Calculated properties

Ag₃AuBi₄Cs₈ (No. 12) by PBE0 (remark: doubtful: it includes the strain energy of another functional's geometry) => ΔE_mix vs. Cmcm Cs₂AuBi and Cmcm Cs₂AgBi 0.798 meV per atom
ordered Sn₀.₂₅Si₀.₂₅Ge₀.₅ (No. 115), Al_Si center (site 1 of 2), on 1 of 8 sublattice sites by r²SCAN => theoretical energy gap between occupied and unoccupied states 0.000 eV